compound & case & method & remark & result \\
\hline
AlMe2Cl adsorbed on GaAs(100)-(2×2), ending in As dimers with one H each & adsorbed without dissociation, 0.78/nm² & HSE06-D3//r2SCAN+rVV10 & not checked against measurements & adsorption energy with respect to 1/2 (AlMe2Cl)2(g) -0.65 eV \\
AlMe3 adsorbed on hydroxylated α-Al2O3(0001), with 5.1 terminal OH and 5.1 bridging OH per nm² & adsorbed without dissociation, 0.73/nm² & rev-vdW-DF2//r2SCAN+rVV10 & not checked against measurements & adsorption energy with respect to half a free trimethylaluminum dimer -0.77 eV \\
AlMe3 adsorbed on bare hexagonal La2O3(0001) & adsorbed without dissociation, 0.83/nm² & HSE06-D3//r2SCAN+rVV10 & not checked against measurements & adsorption energy with respect to half a free trimethylaluminum dimer -2.29 eV \\
single Cl₂ molecule on freestanding graphene with a pore formed by removing one six-carbon ring and substituting N for the 6 edge atoms & - & HSE06-D3(BJ) on r2SCAN+rVV10 geometries & r2SCAN+rVV10 missed its lab check on the few such cases measured & physisorption energy E_phys (negative if exothermic) -0.350 eV; ΔE (in-pore well, vs. free gas) 0.303 eV \\
AlCl₃ adsorbate on Si(110) with a complete Si–H termination layer & adsorbed without dissociation, 0.80/nm² & r2SCAN+rVV10 & not checked against measurements & binding energy relative to ½ Al₂Cl₆ (negative = more stable than ½ Al₂Cl₆) 0.06 eV \\
AlMe2Cl on clean Cu₂O(111) & adsorbed without dissociation, 0.81/nm² & RPBE-D3//r2SCAN+rVV10 & not checked against measurements; the surface is metastable, as it has a lower form; at best metastable, as a reacted form is lower in r2SCAN+rVV10 & adsorption energy with respect to 1/2 (AlMe2Cl)2(g) -1.93 eV \\
bare GaN (112̄0) surface & reaction GaH(g) → GaH* (adsorption of a growth species), 1.14 nm² surface cell & RPBE//r2SCAN+rVV10 & not checked against measurements & adsorption energy (negative if bound) -1.82 eV \\
AlMe3 adsorbed on aminated monoclinic HfO2(001), with 3.8 bridging NH2 and 3.8 bridging OH per nm² & adsorbed without dissociation, 0.95/nm² & r2SCAN+rVV10 & not checked against measurements; the surface is metastable, as it has a lower form & adsorption energy with respect to half a free trimethylaluminum dimer -1.06 eV \\
AlMe3 adsorbed on hydroxylated wurtzite ZnO(10-10), with 3.0 terminal OH, 3.0 bridging OH and 3.0 H2O per nm² & adsorbed without dissociation, 0.75/nm² & rev-vdW-DF2//r2SCAN+rVV10 & not checked against measurements; a bond of the surface opens & adsorption energy with respect to half a free trimethylaluminum dimer -0.90 eV \\
one HCl molecule on free-standing monolayer h-BN with a triangular nine-atom hole (six B and three N) whose 9 rim atoms each carry one H & - & HSE06-D3(BJ) on r2SCAN+rVV10 geometries & r2SCAN+rVV10 missed its lab check on the few such cases measured; the molecule can also react with the sheet & physisorption energy E_phys (negative if exothermic) -0.440 eV \\
AlMe2Cl adsorbed on AlN(0001), with OH on three in four of the top Al atoms and H2O on the rest & adsorbed without dissociation, 1.00/nm² & HSE06-D3//r2SCAN+rVV10 & not checked against measurements; the slab has an unscreened polarization field; the surface is metastable, as it has a lower form & adsorption energy with respect to 1/2 (AlMe2Cl)2(g) -1.16 eV \\
atomic C adsorbate on the Si-terminated Mo₃Si (110) facet & 1.5 carbon atoms per square nanometre, energetically most favourable site & r2SCAN+rVV10 on rescaled rev-vdW-DF2 geometries & the same calculation in rev-vdW-DF2 missed its lab check on pure metals & formation energy of adsorbed carbon from CH₄(g) with 2 H₂(g) as byproduct (negative means exothermic) 2.64 eV \\